decomposition of HCO* to CH* + O* over silicon-terminated Mo$_{3}$Si(110) with preadsorbed carbon (11.1 atoms/nm²), 1.35 nm² cell by rev-vdW-DF2 (remark: this method missed its lab check on clean surfaces' barriers; the surface itself rearranges; the layer rearranges into a lower form than its reference; the layer has a lower arrangement that the search missed; counts from the reactant's rearranged layer; may include a further rebuilding of the surface) => reaction barrier measured from the adsorbed reactant 0.98 eV
reaction Mo(CH2CHCH2)Cp(CO)2* → Mo(CH2CHCH2)(CO)2* + (Cp)* on Mo(110) precovered with 11.4 O per nm², 1.75 nm² cell by optB88-vdW//rev-vdW-DF2 (remark: the same calculation in rev-vdW-DF2 missed its lab check on clean surfaces' barriers; the layer rearranges into a higher form than its reference, and a lower one may exist; the layer has a lower arrangement that the search missed; a lower path may have been missed; only an estimate, as no saddle converged; DFT didn't follow the whole path) => reaction barrier measured from the adsorbed reactant 3.11 eV
CH$_{3}$CH(CH$_{3}$)OH* → CH$_{3}$CH(CH$_{3}$)O* + H* on Ir(111) at a MeCp precoverage of 1.9 nm⁻², 1.61 nm² cell by optB88-vdW//rev-vdW-DF2 (remark: the same calculation in rev-vdW-DF2 missed its lab check on clean surfaces' barriers) => reaction barrier measured from the adsorbed reactant 0.62 eV
SiH$_{3}$N(CH$_{3}$)$_{2}$* → N(CH$_{3}$)$_{2}$* + SiH$_{3}$* step on a mixed Ni/Si-terminated NiSi(111) slab carrying 2.6 co-adsorbed PF$_{3}$ per nm², 1.16 nm² cell by optB88-vdW//rev-vdW-DF2 (remark: the same calculation in rev-vdW-DF2 missed its lab check on clean surfaces' barriers; the layer rearranges into a higher form than its reference, and a lower one may exist; an adsorbed state may be short-lived; the saddle has no imaginary mode on a rigid slab) => reaction barrier measured from the adsorbed reactant 0.19 eV